Crystal & Space group & System & Functional & Remark & Density of states within about 0.4 eV of the Fermi energy [states/eV per atom] \\
\hline
SrCd & Pm-3m & In substituting for Cd, 12.5% In & RPBE & doubtful: the k-mesh, or the interpolation on it, may be too coarse & 0.709 \\